Calculated properties

* Ru6Ga5Al in Pmmm, Cu_{Ru} defect (next to 8 Ga), 8.33% Cu: GGA-PBE lattice constant a 3.031 Å, b 6.055 Å, c-axis length 9.024 Å, ⟨dNN⟩ (dopant site, 8-fold coordination) 2.663 Å, relative variation of the volume per atom -0.088 %